TaSe2 (tantalum(IV) selenide) (P63/mmc), under biaxial strain of +1.5% in the (0001) plane | r2SCAN+rVV10 (remark: without LO-TO splitting) | top zone-centre optical mode: 257 cm^-1